Calculated properties

Crystal	Space group	System	Theory	Remark	Result
Si(100) (2×1) surface with two H per dimer, one on each dimer atom	-	reaction Si-H* + SiH2I2 → Si-SiH2I* + HI (ligand exchange on a hydrogen-ended surface), cell cross-section 1.18 nm² parallel to the surface	HSE06-D3(BJ)//r2SCAN+rVV10	not checked against measurements	E_ads of the unreacted molecule (negative = bound) -0.62 eV; reaction energy from separated reactants to separated products 0.18 eV; energy of reaction from isolated reactants to adsorbed products, before any product desorbs -0.12 eV; energy cost of desorbing the gaseous product from the surface 0.30 eV
monoclinic ZrO2	-	Zr-site Os, total magnetic moment 1 μB for q = +3 and 2 μB for q = +2	DD-r2SCAN	the host also self-traps holes; such barriers missed their lab check, and real ones can be far lower	height of the crossing point above the initial-state minimum in the configuration coordinate diagram, hole capture at q = +2 0.00 eV; non-radiative hole-capture barrier by Marcus theory, starting from charge state +2 0.00 eV
Si-C bond-breaking step in wet etching of low-k SiCOH (modeled by the SiF3-CH3 cluster) by aqueous OH⁻	-	with 6 extra explicit water molecules and 1 M etchant, via an associative route	LC-ωPBE-D3(BJ)/SMD//B3LYP-D4	this method missed its lab check; the change with temperature is unreliable	log10 of the reaction rate per bond in 1/s from the Eyring equation at 80 °C with 1 M etchant -7.3
clean (0001) facet of Ru	-	reaction [C4H10O3P]H* + Ru(EtCp)(dmpd) → [C4H10O3P]Ru(EtCp)* + Hdmpd (Ru(EtCp)(dmpd) = (2,4-dimethylpentadienyl)(ethylcyclopentadienyl)ruthenium) at a full inhibitor layer of butylphosphonic acid (bound by BuPO3H2 → PC4H10O3* + ½ H2; 5.7 per nm²), less one molecule per cell,, cell footprint 1.57 nm², gas pressure set to 10 Pa	transition-state theory on optB88-vdW//r2SCAN+rVV10	not checked against measurements; from a constrained structure, not a true saddle; the final products' energy is unknown; the reference layer relaxed to a lower form; with estimated vibrations	log₁₀ of the net reaction rate per surface site (s⁻¹) at 150 °C, side reactions ignored -40.1; log₁₀ of the net reaction rate per surface site (s⁻¹) at 250 °C, side reactions ignored -32.7; log₁₀ of the net reaction rate per surface site (s⁻¹) at 350 °C, side reactions ignored -27.6
uncovered (110) face of tungsten	-	Ru atom (in C5H5Ru; bonded to 5 C, and to 4 W of the surface) of the adsorbed product of the step RuCp2 → Ru(C5H5)* + C5H5*, surface coverage 0.88 nm⁻²	PBEsol ΔSCF on r2SCAN+rVV10 geometries	not checked against measurements; the product may have lower forms; less sure for a transition metal in a compound	core-level Ru 3d5/2 binding-energy shift (relative to Ru bonded to 10 C in gaseous RuCp2, after adding the adsorbate-free surface's work function) -1.22 eV
the gas-phase dissociative electron attachment e⁻ + AlH(OH2) → AlH⁻ + H2O	-	-	B2GP-PLYP-D3(BJ)//ωB97X-D3(BJ)	not checked against measurements; a structure keeps a stray imaginary mode	thermodynamic threshold energy at 0 K 0.23 eV
antimony–mercury neutral-atom pair in isolation	-	lowest-energy state found, zero impact parameter, as a function of c.m. collision energy	scalar-relativistic LDA	not checked against measurements	classical turning point at 1 eV 2.188 angstrom; classical turning point at 3 eV 2.025 angstrom; classical turning point at 10 eV 1.794 angstrom; classical turning point at 30 eV 1.554 angstrom; classical turning point at 100 eV 1.279 angstrom; classical turning point at 300 eV 1.029 angstrom
amorphous InGaZnO4	-	metal atom (of those within 4 Å) whose 1s level changes most at interstitial H (charge +1)	HSE06 on r2SCAN geometries	such values missed their lab check, which had only other elements; a learned potential made the glass; some sites include a lasting rearrangement of the glass	mean magnitude of the ¹¹⁵In quadrupolar coupling constant C_Q over 11 sites where that atom is In 267 MHz; magnitude of the ¹¹⁵In NQCC C_Q, lowest of 11 In-occupied sites 221 MHz; highest absolute value of C_Q(¹¹⁵In) across 11 sites occupied by indium 358 MHz; ¹¹⁵In C_Q magnitude std. dev. (1σ, 11 In sites) 39 MHz; ¹¹⁵In C_Q magnitude (mean of the 7 sites with 5 O neighbors) 262 MHz; ¹¹⁵In C_Q magnitude (mean of the 4 sites with 6 O neighbors) 274 MHz
gaseous CoCl2	-	at 10 Pa with 100 Pa N2 as the bath gas	unimolecular rate theory on ωB97M-V//PBE0-D3(BJ)	this method missed its lab check on main-group rates; faster routes may be missing	log₁₀ k_uni,tot (s⁻¹), upper bound for one-step decomposition at T = 100 °C -48.6; log₁₀ k_uni,tot (s⁻¹), upper bound for one-step decomposition at T = 200 °C -34.8; log₁₀ k_uni,tot (s⁻¹), upper bound for one-step decomposition at T = 300 °C -26.0; log₁₀ k_uni,tot (s⁻¹), upper bound for one-step decomposition at T = 400 °C -20.5
Zn2Ca	P63/mmc, hexagonal	r2SCAN-relaxed structure	HSE06 + Boltzmann transport with a constant mean free path	not checked against measurements	Δρ_⊥/ρ_0 (orbital, averaged over three axes, Bλ = 100 T·nm) 2.6 %; Δρ_⊥/ρ_0 (orbital, averaged over three axes, Bλ = 1000 T·nm) 55 %; three-axis-averaged longitudinal orbital magnetoresistance at Bλ = 100 T·nm 1.0 %; three-axis-averaged longitudinal orbital magnetoresistance at Bλ = 1000 T·nm 16 %
rock-salt MgO with 1 Be for Mg in 16 formula units	-	(001) film clamped to the lattice of VN, space group Cm, pseudocubic axes a ≤ b, single domain at 0 K and fixed strain	r2SCAN+rVV10 with PBEsol's Born charges and ε∞	not checked against measurements; r2SCAN+rVV10 misses the rise in permittivity seen in real (Be,Mg)O films	effective out-of-plane k value over ±1 MV/cm 11.7; induced out-of-plane polarisation at a field of 1 MV/cm 0.95 μC/cm²; capacitive energy density at 1 MV/cm (E ⊥ film plane) 0.47 J/cm³
initially bare TiN(111), ending in Ti, after replacing 3.2 N per nm² by 3 Cl each	-	removal of one surface atom as TiCl4(g), 0.93 nm² cell	RPBE//r2SCAN+rVV10	not checked against measurements; an upper bound; r2SCAN+rVV10's magnetism here may be an artefact	energy of removal at the most favourable site found, using surface ligands where any are needed 4.52 eV
β-ZrF4(100) with one added ZrF4 unit	-	ligand transfer F* + Hacac → acac* + HF, which hands acac to the added Zr atom (originally bonded to 6 F), 1.54 nm² cell	HSE06-D3(BJ)//r2SCAN+rVV10	r2SCAN+rVV10 missed its lab check on barriers; a higher saddle may lie on the way; a lower path may exist; a surface atom is also pulled from its site; the barrier may be largely the molecule's release from another site; the saddle may be that of another motion	activation barrier relative to the adsorbed state 0.46 eV; transition state energy with respect to the separated reactants -1.03 eV; reverse activation barrier relative to the adsorbed products 0.31 eV; overall activation barrier including product desorption (maximum energy increase from any state to a subsequent one) 0.74 eV
aqueous equilibrium [MoO3(OH)]⁻ + C2H4O2 ⇌ [MoO3(C2H3O2)(H2O)]⁻	-	ligand, in any protonation state: acetate	ωB97M-V/SMD//B3LYP-D4 with 12 explicit outer waters	not checked against measurements, and ωB97M-V/SMD's mean absolute error on binding constants is 1.8 log units	decadic logarithm of K_eq at 25 °C -0.4; standard-state reaction Gibbs free energy (25 °C) 2.3 kJ/mol
bare anatase TiO2(101)	-	ordered monolayer of the sulfonic acid C18H38O3S (R-SO3H → RSO3* + H*, R = octadecyl, H* on a surface anion), 3.45 molecules per nm², 2 per cell	rev-vdW-DF2	-	number of gauche torsions along the tails, N_g 0 per cell; average number of molecule–surface bonds 1.5 per molecule; average length of the bonds between the molecule's oxygen and surface titanium 2.06 angstrom
gaseous Mo(CO)4(CNMe)	-	name: tetracarbonyl(methyl isocyanide)molybdenum	r2SCAN-D4//ωB97X-D3(BJ)	-	vertical ionization potential 7.72 eV